Computed values

rev-vdW-DF2 run on O in place of one Si atom 5.4 Å below the Si-terminated C49-TiSi2(021) surface, axes a < c < b (remark: the real surface would probably be partly covered by its own adatoms) finished: height h of O above the top atoms of the bare surface = -4.72 Å, O off-centering distance = 0.77 Å, closest oxygen–silicon contact distance = 1.79 Å, closest oxygen–titanium contact distance = 2.06 Å, Bader charge on O = -1.41 e, largest shift in a host atom's position = 0.17 Å
ωB97M-V//r²SCAN+rVV10 run on YF3(010) slab, ligand transfer F* + SiHCl(CH3)2 → Cl* + SiHF(CH3)2, which hands Cl to a top Y atom (originally bonded to 8 F), cell area 1.66 nm² (remark: r2SCAN+rVV10 missed its lab check on barriers) finished: ΔE‡ relative to the adsorbed state = 0.77 eV, TS energy relative to separated reactants = 0.14 eV, reverse activation barrier relative to the adsorbed products = 1.23 eV, effective activation energy E_a,eff (largest uphill climb from any state to a later one, desorption included) = 0.80 eV
r²SCAN on HSE06 geometries run on β-Si3N4 [P63/m], interstitial C, charge -1, spin 1/2, about Cs symmetry, nucleus: N with 3 Si at 1.73 to 1.74 Å, 3.47 Å from the atom with the most spin, mean of 2 alike finished: e²Qq/h (¹⁴N) = -2.21 MHz, local spin population from Voronoi analysis = 0.007 electrons
LAK on r²SCAN geometries run on amorphous oxide with a metal composition of In:Ga:Zn = 2:3:1, O atom (neighbours Ga at 1.85 Å (which has 5 O), Zn at 2.01 Å (5 O), In at 2.20 Å (5 O), In at 2.26 Å (6 O); 2.84 Å from the defect) at an O vacancy (charge +1; the missing O was bonded to 2 In and 2 Ga; nearest metals Ga at 1.9 Å, In at 2.0 Å, In at 2.6 Å, Ga at 2.7 Å and Zn at 3.0 Å) (remark: not checked against measurements; a learned potential made the glass; this form is never the stable one in HSE06) finished: isotropic hyperfine interaction constant of the ¹⁷O nucleus = -45.5 MHz, oxygen-17 principal hyperfine parameter A of smallest magnitude = -34.8 MHz, ¹⁷O HFC tensor principal value of intermediate magnitude = -34.9 MHz, ¹⁷O hyperfine principal value (largest in magnitude) = -66.6 MHz
LDA run on Gd-doped wurtzite AlN with Gd on 16.7% of cation sites, (0001) film, +2% biaxial strain, one Al40Gd8N48 SQS (remark: not checked against measurements) finished: a-axis length = 3.272 Å, lattice constant c = 4.975 Å
ωB97M-V/SMD//B3LYP-D4 run on HF + Ti(OH)3(OTiF3) → TiF4 + Ti(OH)4 (in water), solutes in molecular (undissociated) form, 1 M in pure water, implicit solvation only (remark: checked against only a few measurements; the continuum hydrates HF too weakly) finished: Gibbs free energy of reaction at 25 °C = -12.5 kJ/mol, reaction electronic energy = 3.1 kJ/mol
binary-encounter-Bethe (BEB) theory on Hartree-Fock orbitals with an ωB97M-V threshold run on gaseous GeH2(PMe3), name: dihydrido(trimethylphosphine)germanium (remark: not checked against measurements) finished: total electron-impact ionization cross section at 8 eV = 0.193 Å², total electron-impact ionization cross section at 10 eV = 1.08 Å², total electron-impact ionization cross section at 12 eV = 2.29 Å², total electron-impact ionization cross section at 15 eV = 4.22 Å², total electron-impact ionization cross section at 20 eV = 7.92 Å², total electron-impact ionization cross section at 30 eV = 13.1 Å²
r²SCAN+rVV10 run on isolated slab with 4 metal-atom layers built from bulk ferroelectric Pca21 HfO2 in the (001) orientation, bulk P ∥ c, clean slab, +/− faces set by P as cut (remark: not checked against measurements; the film left that phase as it relaxed, and what it became depends on the search) finished: CN_eff (cation layer 1 from the polarization's positive face) = 4.8, CN_eff (cation layer 2 from the polarization's positive face) = 5.8, CN_eff (cation layer 3 from the polarization's positive face) = 5.8, CN_eff (cation layer 4 from the polarization's positive face) = 4.8
r²SCAN+rVV10 run on wurtzite AlN with 12.5% Ca and 12.5% Hf on the cation sublattice, cell and ions relaxed to zero stress, single Al36Ca6Hf6N48 SQS cell finished: static dielectric constant in the c-plane, strain-clamped = 9.22, ε_33^S (static) = 11.60
PBEsol + dilute-defect thermodynamics with r²SCAN vibrations run on tetragonal AlRe2 [I4/mmm, no. 139], interstitial Re, most favourable hollow-site position identified, excluding dumbbell configurations (remark: not checked against measurements) finished: log₁₀ of the thermal-equilibrium defect concentration per lattice site at 400 °C at exact stoichiometry = -58.7, log10 c_eq (per lattice site) at 400 °C, Al-rich by 0.2 at.% = -61.2, log10 c_eq (per lattice site) at 400 °C, Re-rich by 0.2 at.% = -56.2
HSE06 run on an interstitial O2 molecule in amorphous In-Ga-Zn oxide (In:Ga:Zn = 2:1:2), at a site beside a void where it rests at charge 0 as a triplet O2 molecule, with O bonded to no metal, and O bonded to Zn at 2.32 Å (remark: a learned potential made the glass; not checked against measurements, and a related check on crystals missed; one site in one model) finished: (0/2-) level's depth below the conduction band minimum = 0.63 eV
DD-PBE0 run on O interstitial in amorphous In-Zn-O (In:Zn = 1:1), E_F = E_CBM, μ = ½E(O2) (remark: a learned potential made the glass; not checked against measurements, and a related check on crystals missed) finished: standard deviation of the formation energy over sites, charge state 0 = 0.19 eV, standard deviation of the formation energy over sites, charge state -2 = 0.25 eV
r2SCAN run on alpha-alumina [R-3c, no. 167], C on the Al site complexed with Mg on the Al site, q = 0 finished: QTAIM charge of a single Al atom 4.0 Å away from the defect centre = 2.52 e, QTAIM charge of a single Al atom 4.2 Å away from the defect centre = 2.51 e
ωB97M-V/C-PCM//B3LYP-D4 run on aqueous cleavage of the Ga-N bond of [Ga(OH)3-NH2]⁻ (a cluster model of GaN in an alkali) by water, hydrolysis pathway, in pure water, 3 extra water molecules treated explicitly (remark: this method missed its lab check; the metal has fewer neighbors than in many solids, so may react far more easily than its film; the metal may hold too few waters; ωB97M-V's barriers on metals are below measured ones) finished: activation free energy at 25 °C (largest rise from the reactants or any earlier minimum) = 0.0 kJ/mol, lg(k/s⁻¹) per bond from Eyring theory in pure H2O at 25 °C = 12.8
LC-ωPBE-D3(BJ)/SMD//B3LYP-D4 with no outer waters run on reaction [Ni(H2O)6]²⁺ + CH4N2O ⇌ [Ni(CH4N2O)(H2O)5]²⁺ + H2O in aqueous solution, ligand, in any protonation state: urea (remark: the same calculation in ωB97M-V/SMD missed its lab check; the method's mean absolute error on like measurements is 8.8 log units) finished: common logarithm of the equilibrium binding constant at 25 °C = 1.5
r2SCAN run on an extra Sb atom in amorphous SiO2, charge 0, mean over cells (remark: a learned potential made the glass) finished: QTAIM charge of Sb at the start of migration = 0.42 e, net magnetic moment (spin) before the hop = 2 Bohr magnetons, Sb nearest-neighbor distance before migration = 2.81 Å, network deformation energy of the glass in the initial configuration of the diffusion hop = 2.64 eV
rev-vdW-DF2 run on CF2C(O)CHC(CF3)O on Cu(111) finished: q_Bader(ads) = -1.08 e, change in work function due to adsorption of one adsorbate per 1.41 nm² = 0.40 eV, highest-frequency harmonic mode of the adsorbate = 3099 cm^-1
LDA run on monoclinic (P21/c) Hf0.5Zr0.5O2 with Cd on 9.38% of the cation sites and compensating vacancies on 4.69% of the O sites, stress-free, one quasi-random Zr15Hf14Cd3O61 cell (remark: not checked against measurements) finished: minimum pseudocubic lattice parameter = 5.104 Å, intermediate-length cell edge in the pseudocubic setting = 5.129 Å, largest of the three pseudocubic cell lengths = 5.251 Å
r²SCAN+rVV10 run on m-ZrO2 (010) slab in vacuum (P21/c, 8 cation layers), clean surface (remark: not checked against measurements) finished: average bond length d_avg of surface O coordinated to 2 metal atoms = 1.99 Å, mean QTAIM charge of surface O with 2 nearest-neighbour cations = -1.24 e, average bond length d_avg of surface O coordinated to 4 metal atoms = 2.24 Å, mean QTAIM charge of surface O with 4 nearest-neighbour cations = -1.38 e
HSE06 on r²SCAN geometries run on amorphous InGaZnO4 generated with a cooling rate of 270 K/ps, Zn atom (bonded to 3 O and 2 H; to 4 O without the defect; 1.83 Å from the defect) at an O vacancy holding two H (charge 0; as two H on metals; the missing O was bonded to 2 Ga and 1 Zn; nearest metals Zn at 1.8 Å, Ga at 2.0 Å, Ga at 2.2 Å, In at 3.6 Å and Zn at 3.7 Å) (remark: such values missed their lab check; a learned potential made the glass; includes a lasting rearrangement of the glass) finished: nuclear quadrupole coupling constant C_Q of ⁶⁷Zn = -28.7 MHz
PBE0-D3(BJ)//ωB97X-D3(BJ) run on gaseous MoCl3(PMe3)2, name: trichlorobis(trimethylphosphine)molybdenum (remark: not checked against measurements) finished: vertical IP = 6.74 eV, adiabatic ionization energy = 5.92 eV, VEA = 1.19 eV, adiabatic electron affinity (AEA) = 1.63 eV, first VDE of the corresponding monoanion = 2.01 eV
ωB97M-V//r²SCAN+rVV10 run on hexafluorobutadiene adsorbed on Ge(100)-(2×1), with one H on each dimer atom, non-dissociative adsorption, θ = 0.78 nm⁻² (remark: not checked against measurements; at best metastable, as a reacted form is lower in r2SCAN+rVV10) finished: binding energy to the surface (negative if bound) = -0.39 eV
r²SCAN-D4//ωB97X-D3(BJ) run on gaseous Ni(EtCp)(OH), name: (ethylcyclopentadienyl)(hydroxo)nickel (remark: the singlet is spin-contaminated, so the true gap is probably about twice this) finished: ΔE(triplet → singlet) excluding zero-point energy = 0.39 eV
r2SCAN run on polar orthorhombic (Pca21) HfO2 with V on 6.25% of the cation sites and N on 3.12% of the anion sites, stress-free, one quasi-random Hf30V2O62N2 cell, uniform polarization reversal with the polar and spacer layers swapping roles (remark: the same calculation in r2SCAN+rVV10 missed its lab check; real films switch at far lower fields) finished: homogeneous-switching coercive field from the path's steepest slope, forward = 14.2 MV/cm, backward intrinsic coercive field (maximum-slope estimate from the switching path) = 13.8 MV/cm